tetragonal yttrium nickel telluride Y5Ni2Te [I4/mcm] by r2SCAN meta-GGA => stiffness coefficient c11 90.3 GPa, stiffness coefficient c12 49.5 GPa, stiffness coefficient c13 54.3 GPa, stiffness coefficient c33 79.7 GPa, stiffness coefficient c44 37.1 GPa, stiffness coefficient c66 15.3 GPa
triclinic C12H12F3NO3S [P1] by r2SCAN+rVV10 => stiffness coefficient c45 1.7 GPa, stiffness coefficient c46 0.0 GPa, stiffness coefficient c56 -0.3 GPa
tetragonal La8Sb5As [I-4] by r2SCAN+rVV10 => stiffness coefficient c16 -0.9 GPa
rhombohedral Y8AsP3Se4 [R-3m] by r2SCAN meta-GGA => stiffness coefficient c11 157 GPa, stiffness coefficient c12 41.7 GPa, stiffness coefficient c13 55.8 GPa, stiffness coefficient c33 134 GPa, stiffness coefficient c44 69.6 GPa, stiffness coefficient c14 -21.1 GPa
orthorhombic neodymium uranium sulfide Nd2US5 [Pnma] by r2SCAN meta-GGA => stiffness coefficient c11 112 GPa, stiffness coefficient c12 54.9 GPa, stiffness coefficient c13 47.0 GPa, stiffness coefficient c22 153 GPa, stiffness coefficient c23 50.8 GPa, stiffness coefficient c33 130 GPa
orthorhombic cesium sodium titanium fluoride CsNaTiF6 [Pbcm] by r2SCAN meta-GGA => stiffness coefficient c44 12.2 GPa, stiffness coefficient c55 12.0 GPa, stiffness coefficient c66 10.4 GPa
CsMoO3(IO3) [Pna21] by r2SCAN meta-GGA => stiffness coefficient c44 21.9 GPa, stiffness coefficient c55 18.1 GPa, stiffness coefficient c66 13.3 GPa
C18H28N4O8 [P-1] by r2SCAN+rVV10 => stiffness coefficient c44 14.3 GPa, stiffness coefficient c55 17.9 GPa, stiffness coefficient c66 10.2 GPa, stiffness coefficient c14 -0.5 GPa, stiffness coefficient c15 2.6 GPa, stiffness coefficient c16 -7.1 GPa
Fe3Al [I4/mmm] by r2SCAN meta-GGA => stiffness coefficient c11 212 GPa, stiffness coefficient c12 110 GPa, stiffness coefficient c13 143 GPa, stiffness coefficient c33 163 GPa, stiffness coefficient c44 139 GPa, stiffness coefficient c66 51.2 GPa
body-centered cubic Ra by r2SCAN meta-GGA => stiffness coefficient c11 10.0 GPa, stiffness coefficient c12 6.3 GPa, stiffness coefficient c44 9.7 GPa
La4Y5 [I4/mmm] by r2SCAN meta-GGA => stiffness coefficient c11 64.7 GPa, stiffness coefficient c12 4.0 GPa, stiffness coefficient c13 22.4 GPa, stiffness coefficient c33 44.7 GPa, stiffness coefficient c44 31.7 GPa, stiffness coefficient c66 10.7 GPa
monoclinic CuCo(PO4)2 [P2_1/m] by r2SCAN+U => stiffness coefficient c44 42.4 GPa, stiffness coefficient c55 33.8 GPa, stiffness coefficient c66 14.4 GPa, stiffness coefficient c15 6.1 GPa, stiffness coefficient c25 -0.2 GPa, stiffness coefficient c35 24.4 GPa
orthorhombic Sr-Au-In compound SrAuIn2 [Cmcm] by r2SCAN meta-GGA => stiffness coefficient c11 102 GPa, stiffness coefficient c12 41.4 GPa, stiffness coefficient c13 51.8 GPa, stiffness coefficient c22 79.7 GPa, stiffness coefficient c23 20.5 GPa, stiffness coefficient c33 82.0 GPa
monoclinic strontium copper indium phosphide SrCuInP2 [C2/m] by r2SCAN meta-GGA => stiffness coefficient c11 64.6 GPa, stiffness coefficient c12 23.7 GPa, stiffness coefficient c13 37.6 GPa, stiffness coefficient c22 143 GPa, stiffness coefficient c23 20.2 GPa, stiffness coefficient c33 74.3 GPa
monoclinic C30H32Cl2Cu2N6O2S2 [C2/m] by r2SCAN+rVV10 => stiffness coefficient c11 16.6 GPa, stiffness coefficient c12 11.9 GPa, stiffness coefficient c13 15.4 GPa, stiffness coefficient c22 49.8 GPa, stiffness coefficient c23 24.9 GPa, stiffness coefficient c33 33.0 GPa
La2Pt3 [Immm] by r2SCAN meta-GGA => stiffness coefficient c11 138 GPa, stiffness coefficient c12 86.5 GPa, stiffness coefficient c13 96.1 GPa, stiffness coefficient c22 140 GPa, stiffness coefficient c23 82.8 GPa, stiffness coefficient c33 169 GPa
Bi2GaTaO7 [Imma] by r2SCAN meta-GGA => stiffness coefficient c11 275 GPa, stiffness coefficient c12 135 GPa, stiffness coefficient c13 133 GPa, stiffness coefficient c22 305 GPa, stiffness coefficient c23 113 GPa, stiffness coefficient c33 295 GPa
monoclinic strontium tungsten molybdenum oxide Sr2WMoO6 [P2_1/c] by r2SCAN+U => stiffness coefficient c46 -5.0 GPa
hexagonal Dy3CuSiS7 [P6_3] by r2SCAN meta-GGA => stiffness coefficient c11 139 GPa, stiffness coefficient c12 44.2 GPa, stiffness coefficient c13 56.8 GPa, stiffness coefficient c33 95.5 GPa, stiffness coefficient c44 41.5 GPa
triclinic KGaAs2O7 [P-1] by r2SCAN meta-GGA => stiffness coefficient c44 38.7 GPa, stiffness coefficient c55 32.1 GPa, stiffness coefficient c66 42.8 GPa, stiffness coefficient c14 2.1 GPa, stiffness coefficient c15 3.9 GPa, stiffness coefficient c16 3.0 GPa
orthorhombic BaCa2(CO3)2F2 [Cmcm] by r2SCAN meta-GGA => stiffness coefficient c44 30.6 GPa, stiffness coefficient c55 37.6 GPa, stiffness coefficient c66 31.5 GPa
SmMoO4Br [P-1] by r2SCAN meta-GGA => stiffness coefficient c24 5.6 GPa, stiffness coefficient c25 -1.8 GPa, stiffness coefficient c26 -4.0 GPa, stiffness coefficient c34 10.4 GPa, stiffness coefficient c35 4.9 GPa, stiffness coefficient c36 -8.4 GPa
Ag(PF6)2 [P-1] by r2SCAN+rVV10 => stiffness coefficient c24 0.4 GPa, stiffness coefficient c25 -0.4 GPa, stiffness coefficient c26 2.5 GPa, stiffness coefficient c34 4.4 GPa, stiffness coefficient c35 -1.9 GPa, stiffness coefficient c36 -4.3 GPa
hexagonal Nb-W-Rh compound NbWRh6 [P-6m2] by r2SCAN meta-GGA => stiffness coefficient c11 497 GPa, stiffness coefficient c12 186 GPa, stiffness coefficient c13 182 GPa, stiffness coefficient c33 555 GPa, stiffness coefficient c44 125 GPa